First-principles data

crystal; space group; method; average volume per atom [Å^3/atom]
Cu3Au3TiZr2Hf3; Cmm2; HSE06; 18.0
TaPTe; C2/m; PET-MAD-S 1.6 (machine-learned potential); 19.7